crystal  system  method  remark  (-1/-2) charge transition level above the VBM of amorphous Al₂O₃ [eV]
O vacancy with 2 added H atoms near the amorphous Al₂O₃/amorphous SiO₂ interface  0.5 Å from interface 1 on the amorphous SiO₂ side  HISS  one site in one model; a metastable level in HSE06; includes a wider rearrangement of the stack; the same calculation in HSE06 missed its lab check  5.15